{"formula": "MgZnO2", "sg": "R-3m", "xc": "r2SCAN meta-GGA", "energy relative to the C2/m ordering [meV/atom]": 2.992}
{"formula": "ordered Hf0.75Zr0.25Se2", "sg": "C2/m, #12", "case": "P-3m1 order", "xc": "rev-vdW-DF2", "remark": "doubtful: it includes the strain energy of another functional's geometry", "energy relative to the C2/m ordering [meV/atom]": 0.082}